With DFT-PBEsol, we obtain for C40 TaGe2 (P6422) a density of states within about 0.2 eV of the Fermi energy of 0.368 states/eV per atom.
Calculations on Cd4ZnS3Se2 (Cm) with HSE03 yield a calculated minimum vertical band gap of 1.641 eV.